Calculated properties

Y2Zn3Sn in Pmm2
functional: DFT-r2SCAN
perceptual lightness L*: 73
a*: 4
color parameter b*: 4
C*_ab: 5